Simulation summary

DD-RSH-CAM predicts that the hydrogen interstitial (H_{i}) in ordered CdTe0.75Se0.25 (space group R3m) has a (1-/1+) level relative to the valence band maximum of 1.37 eV and a (1-/1+) level's depth below the conduction band minimum of 0.20 eV.